| Formula | Symmetry | Case | Theory | Remark | Result |
|---|---|---|---|---|---|
| W2CoPtP2 | Pmn21 | - | r2SCAN | - | density of states within about 0.4 eV of the Fermi level 0.588 states/eV per atom |
| delta3-MoN | - | -2% (0001) biaxial strain | PBE | - | density of states within about 0.4 eV of the Fermi level 0.426 states/eV per atom |
| Ti₂Sn₂S₅Se₃ | Pm | - | r²SCAN+rVV10 | doubtful: the average over energy may be far from the value at the Fermi level itself, and can even change the other way | density of states within about 0.4 eV of the Fermi level 0.199 states/eV per atom |
| Ti₂Ru₂AsP | P6̄ | - | LDA | - | density of states within about 0.4 eV of the Fermi level 0.675 states/eV per atom |
| RuCoNi₂Si₈ | R3m | shear strain of +2.25% between the [11̄00] and [0001] directions | PBE | - | density of states within about 0.4 eV of the Fermi level 0.279 states/eV per atom |
| NbCrMo4N6 | P3m1 | - | LDA | - | density of states within about 0.4 eV of the Fermi level 0.544 states/eV per atom; largest spin moment on one atom 0.001 μB |
| HfVN₂ | P4/mmm | antiferromagnetic order between adjacent (001) planes | PBEsol | - | density of states within about 0.4 eV of the Fermi level 0.667 states/eV per atom; energy relative to the ferromagnetic start -10.65 meV per V atom |
| Ta₃AlC₂ | P6₃/mmc | uniaxially strained by -1% along [0001] | r2SCAN | - | density of states within about 0.4 eV of the Fermi level 0.181 states/eV per atom; energy relative to the unstrained cell 1.455 meV/atom; uniaxial stress, positive in tension -3.430 GPa |
| Nb₂Re₂Se₇Te | Pm | +3% (001) biaxial strain | optB88-vdW | - | density of states within about 0.4 eV of the Fermi level 0.600 states/eV per atom |
| TiMo₃S₈ | P6̄m2 | -3% (0001) biaxial strain | PBE+D3(BJ) | doubtful: the average over energy may be far from the value at the Fermi level itself, and can even change the other way | density of states within about 0.4 eV of the Fermi level 0.148 states/eV per atom |
| MoP | P6₃/mmc | NiAs-type starting geometry | TPSS | - | density of states within about 0.4 eV of the Fermi level 0.403 states/eV per atom |
| MgNi₄S₆ | R3̄ | - | TPSS | - | density of states within about 0.4 eV of the Fermi level 0.600 states/eV per atom |